First-principles data

When a Zn atom (bonded to 4 O; 2.46 Å from the defect) at an O vacancy holding one H (charge -1; as H on metal; the missing O was bonded to 2 In and 1 Zn; nearest metals In at 1.6 Å, In at 1.8 Å, Zn at 2.2 Å, Zn at 2.6 Å and In at 3.4 Å) in amorphous InGaZnO₄ with a low mass density of 5.24 g cm⁻³ is calculated with HSE06 on r²SCAN geometries (remark: such values missed their lab check; a learned potential made the glass; metals trap two of the electrons, and in HSE06 such forms are almost never as stable as charge +1), the ⁶⁷Zn NQCC (C_Q) is 20.7 MHz.

When a Zn atom (bonded to 4 O at 1.90 to 2.30 Å) in amorphous Ga-Zn-O with Ga:Zn = 1:5 (sample 1, generated by quenching, no defect introduced) is calculated with HSE06 on r²SCAN geometries (remark: such values missed their lab check; a learned potential made the glass), the ⁶⁷Zn NQCC (C_Q) is 33.1 MHz.

When a Zn atom (bonded to 4 O; 3.67 Å from the defect) at an O vacancy (charge 0; the missing O was bonded to 3 Ga; nearest metals Ga at 1.5 Å, Ga at 1.7 Å, Ga at 2.7 Å, Zn at 3.1 Å and Zn at 3.2 Å) in amorphous Ga-Zn-O with Ga:Zn = 1:1 is calculated with r2SCAN (remark: such values missed their lab check; a learned potential made the glass), the ⁶⁷Zn NQCC (C_Q) is 16.5 MHz and the EFG asymmetry parameter η is 0.79.

When a Zn atom (bonded to 4 O at 1.96 to 2.08 Å) in amorphous In-Ga-Zn oxide (In:Ga:Zn = 1:1:2) (defect-free, quenched sample 1) is calculated with r2SCAN (remark: such values missed their lab check; a learned potential made the glass), the ⁶⁷Zn NQCC (C_Q) is -13.3 MHz and the EFG asymmetry parameter η is 0.67.

We ran LAK on r²SCAN geometries on a Zn atom (neighbours O at 1.90, 1.93 and 2.11 Å; H at 1.55 Å; nearest metal Zn at 2.55 Å; 1.55 Å from the defect) at an O vacancy holding one H (charge -1; as H on metal; the missing O was bonded to 1 In and 3 Zn; nearest metals Zn at 1.5 Å, Zn at 2.0 Å, Zn at 2.1 Å, In at 2.1 Å and In at 3.5 Å) in amorphous In-Zn-O with In:Zn = 1:3 (remark: such values missed their lab check; a learned potential made the glass; it may ionize in a larger cell; metals trap two of the electrons, and in HSE06 such forms are almost never as stable as charge +1; the sign means little, as η is near 1) and found that its ⁶⁷Zn NQCC (C_Q) is -28.4 MHz and its EFG asymmetry parameter η is 0.90.